{"formula": "low-density amorphous InGaZnO4 (5.24 g/cm³)", "case": "O atom (bonded to 1 In, 2 Ga and 1 Zn; 2.80 Å from the defect) at an O vacancy (charge 0; the missing O was bonded to 1 In and 2 Zn; nearest metals In at 1.7 Å, Zn at 1.7 Å, Zn at 2.9 Å, Ga at 3.1 Å and Ga at 3.3 Å)", "xc": "HSE06 on r2SCAN geometries", "remark": "such values missed their lab check; a learned potential made the glass", "¹⁷O quadrupole coupling C_Q (eQV_zz/h) [MHz]": -3.49}